With DD-r2SCANH, we obtain for B₂CS (I4̄2d) a computed band-gap energy of 2.41 eV. With PBEsol, we obtain for RbCuAg2TeSe (Cm) a static dielectric constant κ of 8.1. With r2SCAN, we obtain for AgTl2AlF6 (Fm-3m) a volume of 15.3 Å³ per atom. Calculations on PtGaF₆ (C2/m) with r2SCAN+rVV10 (remark: doubtful: the average over energy may be far from the value at the Fermi level itself, and can even change the other way) yield an electronic DOS in a window of about ±0.2 eV centered on the Fermi energy of 0.683 states/eV per atom. With BLYP, we obtain for BaZn (Pm3̄m) a volume of 35.3 Å³ per atom. Calculations on Cu₂ZnSiS₂Te₂ (Fmm2) with LDA yield a volume of 20.9 Å³ per atom. With r2SCAN+SOC, we obtain for HfZrC (Pmn2₁) a computed band-gap energy of 0.00 eV. Calculations on RbPbSbBr₄Cl₂ (C2) with PBEsol yield a highest phonon frequency at q = 0 for the cell used in the calculation of 214.6 cm⁻¹ and an alloy formation enthalpy from the P312 parent compounds RbPbSbCl₆ and RbPbSbBr₆ of -0.688 meV atom⁻¹. Calculations on MgMn3STe3 (Amm2) with PBEsol+SOC (remark: not the ground state; doubtful: the gap is so narrow that the bands may be crossed or inverted) yield a computed band-gap energy of 0.09 eV. With PBEsol, we obtain for Ga₅As₄Bi (Imm2) a GH of 35.86 GPa, a modulus of elasticity (Hill average) of 90.04 GPa, a Poisson's ratio (Hill) of 0.255, a polycrystalline longitudinal sound velocity of 4.312 km/s, a shear sound speed (polycrystalline) of 2.472 km/s and a ΘD (elastic) of 282.4 K. Calculations on Ba₄O₃F (Pm3̄m) with PBEsol yield a minimum optical phonon frequency ω_min at the Γ point (imaginary modes negative) of 84.21 cm⁻¹, a λep of 0.356 and a 300 K electron mean free path of 7.301 nm. With EV93, we obtain for Ga₂Ge₂O₇ (C2/m) an average electron effective mass of 0.29 mₑ. With r2SCAN, we obtain for zinc blende cadmium sulphide (-2% uniaxial strain along [001]) a minimum optical phonon frequency ω_min at the Γ point (imaginary modes negative) of 225.0 cm⁻¹, an average κL at 300 K of 14.98 W/(m·K), a phonon thermal conductivity perpendicular to the c-axis at 300 K of 15.24 W/(m·K), a lattice thermal conductivity κL along c at 300 K of 14.46 W/(m·K) and an average lattice thermal conductivity of the isotopically pure crystal at 300 K of 15.79 W/(m·K). Experiment gives unstrained CdS (P63mc) a thermal conductivity of 20 W/(m K) (300 K, approximate). Experiment gives unstrained CdS (greenockite, P63mc) a thermal conductivity of 14 W/(m K) (in the basal plane) and a thermal conductivity of 16 W/(m K) (along c). Calculations on Mg₂Cd₃SSe₄ (R3m) (-1.5% biaxial strain in the (0001) plane) with HSE06 yield a computed band-gap energy of 2.00 eV. With LDA, we obtain for Ca₃SnF₂ (Cmcm) a volume of 21.8 Å³ per atom. With PBEsol, we obtain for Cs2SrCaH6 (Fm-3m) a single-crystal elastic constant C44 of 15.84 GPa, a Poisson's ratio (Hill) of 0.194, a polycrystalline longitudinal sound velocity of 3.790 km/s, a shear sound speed (polycrystalline) of 2.336 km/s and a ΘD (elastic) of 281.1 K. With PBEsol, we obtain for Al2PtPd (P4/mmm) (on the lattice of Mg2PtPd) an electronic DOS in a window of about ±0.2 eV centered on the Fermi energy of 0.420 states/eV per atom, a ⟨vF⟩ of 6.612 10⁵ m/s, an isotropically averaged Drude plasma energy of 7.133 eV, a ħω_p,ab of 6.710 eV, a c-axis Drude plasma frequency of 7.911 eV and a ρ0λ averaged over transport directions of 8.896 10⁻¹⁶ Ω m². Calculations on Li₆NI₃ (P3̄m1) with PBEsol yield a static dielectric constant κ of 17.8. Calculations on Ir₄P₄Te₃S (R3) (-1.5% biaxial strain in the (0001) plane) with HISS yield a computed minimum direct band gap of 2.697 eV, an elastic strain energy of 8.455 meV atom⁻¹ and a mean biaxial stress (tension positive) of -5.345 GPa. Calculations on In₃AlN₂SbP (Cm) with optB88-vdW (remark: doubtful: it includes the strain energy of another functional's geometry) yield an alloy formation enthalpy from the Cm parent compounds In₃AlN₂P₂ and In₃AlN₂Sb₂ of 31.95 meV atom⁻¹. With HSE06, we obtain for Hg₄Zn₂SeTe₅ (Cm) a hole effective mass (harmonic mean over directions) of 0.091 mₑ. Calculations on GaGeAs (R3̄m) with optPBE-vdW yield a volume of 24.3 Å³ per atom. With r2SCAN+D3(BJ), we obtain for 3R-tungsten disulphide (R3m) (at 2 GPa) a ΔV/V0 of -3.657 %. Calculations on Cr2Zn (I4/mmm) (on the lattice of Cr2Al) with LDA yield a minimum optical phonon frequency ω_min at the Γ point (imaginary modes negative) of -43.48 cm⁻¹.